Simulation summary

formula  case  method  remark  bond length F-Ge (at the defect, 64-site cell, one k-point) [Å]  net spin moment [μB]
Ge  vacancy–fluorine defect pair (V_Ge–Fᵢ), charge -1, at the measured lattice, C1 point symmetry with approximate Cs  r²SCAN  the ground state's spin is unsure; another spin is lower in r2SCAN  1.803  2